First-principles data

At the DFT-PBEsol level, Cs$_{2}$RuO$_{2}$Cl$_{4}$ in I4/mmm shows a formation energy of -1.3 eV/atom.